First-principles data

Calculations on the (11-20) surface plane of ordered Si0.5Ge0.25Sn0.25 (space group #156) (6.1 Å film, hydrogen-capped) with r²SCAN yield a γ (relative to bulk and molecular H2) of 0.199 J/m2.
Calculations on a neutral native O interstitial (O(i)) in 6H-perovskite LiBa3Ru2O9 (30-atom cell) with r²SCAN (remark: not the ground state; doubtful) yield an average DOS within approximately ±0.4 eV of the Fermi level of 0.244 states/eV per atom and a near-EF spin polarization of 76.34 %.
Calculations on the (11-20) surface of InAlCTe (space group R3m) (5.8 Å film) with LDA yield a calculated direct gap Eg,dir of 0.396 eV.
With r2SCAN+D3(BJ), we obtain for an isolated sheet of HfSnSe4 (space group #10) (3 layers) an average DOS within approximately ±0.2 eV of the Fermi level of 0.187 states/eV per atom.
With PBEsol, we obtain for the (001) surface of Ag2CO3 (space group P21/m) (14.8 Å film) a surface energy per unit area of 0.40 J/m2.
Calculations on ordered LiInSe0.5S1.5 (space group #5) with HSE06@PBE yield a calculated width of the largest electronic gap close to EF of 2.973 eV and a calculated gap between the highest occupied and lowest unoccupied levels of 2.973 eV.
Calculations on the (11-20) surface plane of AuSbTe2 (space group #160) (8.3 Å film) with PET-MAD-S 1.6 (machine-learned potential) yield a surface energy per unit area of 0.32 J/m2.
Experimentally, HfSe2 (P-3m1) has a band gap of 1.13 eV (n-type). With GLLB-SC, we obtain for an isolated sheet of CdI2-type HfSe2 (1 layer) a calculated energy gap of 1.24 eV.
With HSE06@PBE, we obtain for an isolated sheet of CdBiO2Cl (space group #11) (1 layer) a calculated energy gap of 4.26 eV.
With PBE, we obtain for the (110) surface of Heusler FeCo2In (space group Fm-3m) (6.2 Å film) a WF of 4.36 eV.
Calculations on N on the O site (N(O)) in rh-In2O3 (8.33% N) with r2SCAN+D4 yield a net spin magnetisation per cell of 1 μB and a largest atomic spin magnetic moment of 0.569 μB.
Calculations on a sheet of PtSSe (space group P21/m) (1 layer) with rev-vdW-DF2 yield a conduction band minimum below the vacuum level of 4.50 eV.
With GFN1-xTB (tight binding), we obtain for SnPbGe2Si16 (space group Pm) a volume per atom of 23.4 Å3/atom.
Calculations on a sheet of Bi3SbTe6 (space group Cm) (1 layer) with PBE0@PBE yield an E_vac − E_VBM of 5.86 eV.
With HSE06, we obtain for a slab model of the (010) surface of SrCl2 (about 13 Å thick, with F for the outermost Cl) a calculated direct gap Eg,dir of 6.314 eV.
Experiment gives ZrTiO4 (Pbcn) a formation enthalpy of -2024.1 kJ/mol (298 K). Calculations on ordered Zr0.5Ti0.5O2 (space group #109) with MACE-MPA-0 (machine-learned potential) yield an enthalpy of formation of -3.30 eV/atom.